Computed values

orthorhombic PtIr3 (Cmmm, orthorhombic) / PET-MAD-S 1.6 (machine-learned potential) / E_f 0.07 eV atom⁻¹
tetragonal TiZr2Si2 (P4/mbm, tetragonal) / r2SCAN / E_f -0.90 eV atom⁻¹
BaAl2O4 (P6322) / PBEsol+D3(BJ) / E_f -3.15 eV atom⁻¹ [lab value: BaAl2O4 (hexagonal, P63): formation enthalpy -3.4412 eV/atom (298 K)]
cubic LaZr3N4 (Pm-3m, cubic) / r2SCAN / E_f -1.59 eV atom⁻¹
tetragonal BaFeCoP2 (I-4m2, tetragonal) / PBEsol / E_f -0.95 eV atom⁻¹
trigonal TiV3Mo2C3 (P3m1, trigonal) / HSE06 (remark: doubtful: it includes the strain energy of another functional's geometry) / E_f -0.50 eV atom⁻¹
orthorhombic Nb5Pd (Cmmm, orthorhombic) / r2SCAN+D3(BJ) / E_f -0.11 eV atom⁻¹
BaNiRhGe2 (I-4m2) / TPSS / E_f -0.56 eV atom⁻¹
tetragonal CaF2 (P42/mnm, tetragonal) / MS-PBEl / E_f -3.81 eV atom⁻¹ [lab value: CaF2 (Fm-3m): formation enthalpy -1228 kJ/mol (298 K)]
rhombohedral GaAl4As3N2 (R3m, rhombohedral) / HSE06 (remark: doubtful: it includes the strain energy of another functional's geometry) / E_f -0.40 eV atom⁻¹
rhombohedral Ti2B (R-3m, rhombohedral) / PBEsol / E_f -0.28 eV atom⁻¹
rhombohedral CdSiN2 (R-3m, rhombohedral) / PBEsol / E_f 0.41 eV atom⁻¹
cubic LuNi4In (F-43m, cubic) / LDA / E_f -0.46 eV atom⁻¹
monoclinic ZrNbW2C2 (Pm, monoclinic) / SevenNet-0 (machine-learned potential) / E_f -0.37 eV atom⁻¹
rhombohedral WHfS2Se2 (R3m, rhombohedral) / LDA / E_f -1.09 eV atom⁻¹
cubic YRhPdZn (F-43m, cubic) / SevenNet-0 (machine-learned potential) / E_f -0.70 eV atom⁻¹
rhombohedral LaBiFeAlO6 (R3, rhombohedral) / HSE06 (remark: not the ground state) / E_f -2.39 eV atom⁻¹
trigonal Hg6SSe2Te3 (P3m1, trigonal) / PBEsol / E_f -0.15 eV atom⁻¹
orthorhombic MgGe2O5 (Cmcm, orthorhombic) / SevenNet-l3i5 (machine-learned potential) / E_f -1.87 eV atom⁻¹
tetragonal ZnHg4Se4Te (I-4m2, tetragonal) / r2SCAN+SOC (remark: doubtful: it includes the strain energy of another functional's geometry) / E_f -0.36 eV atom⁻¹
trigonal TiNbCN (P-3m1, trigonal) / revTPSS (remark: doubtful: it includes the strain energy of another functional's geometry) / E_f -0.94 eV atom⁻¹
tetragonal Ca4Mg4SnGe3 (I4mm, tetragonal) / LDA / E_f -0.56 eV atom⁻¹
tetragonal PdAuZn (I4mm, tetragonal) / r2SCAN+SOC / E_f -0.36 eV atom⁻¹
monoclinic Rb2SiF2Cl4 (C2/m, monoclinic) / r2SCAN+D3(BJ) (remark: doubtful: it includes the strain energy of another functional's geometry) / E_f -2.35 eV atom⁻¹
tetragonal RbNaMg2As2 (P4mm, tetragonal) / HSE06 / E_f -0.73 eV atom⁻¹
orthorhombic IrB2 (Pmmn, orthorhombic) / PET-OMAD-S (machine-learned potential) / E_f -0.15 eV atom⁻¹
orthorhombic Hf2AlSi2 (Immm, orthorhombic) / HSE06 / E_f -0.69 eV atom⁻¹
hexagonal TiAuZn (P63/mmc, hexagonal) / MACE-MPA-0 (machine-learned potential) / E_f -0.30 eV atom⁻¹
cubic Y2NiZn (Fm-3m, cubic) / r2SCAN / E_f -0.35 eV atom⁻¹
trigonal MgCu2Se2 (P-3m1, trigonal) / GAM / E_f -0.18 eV atom⁻¹
orthorhombic Hf2ZrPd3Zn6 (Imm2, orthorhombic) / PBEsol / E_f -0.44 eV atom⁻¹
rhombohedral BaSrPtSi (R3m, rhombohedral) / PBEsol / E_f -0.71 eV atom⁻¹